LaNi2Ge in R-3m was studied in r²SCAN, where its modulus of rigidity (G) equals 27.4 GPa, its Young's modulus equals 75.5 GPa, its negative ratio of transverse to axial strain equals 0.38, its ρ equals 7.58 g/cm3, its incompressibility K equals 101 GPa and its universal anisotropy index (5G_V/G$_R$ + K$_V$/K$_R$ − 6) equals 5.0. Within r²SCAN, LaY2ScS4 in P2/m is found to have a modulus of rigidity (G) of 44.2 GPa, a Young's modulus of 115 GPa, a negative ratio of transverse to axial strain of 0.30, a ρ of 4.74 g/cm3, an incompressibility K of 94.5 GPa and a universal anisotropy index (5G_V/G$_R$ + K$_V$/K$_R$ − 6) of 2.8.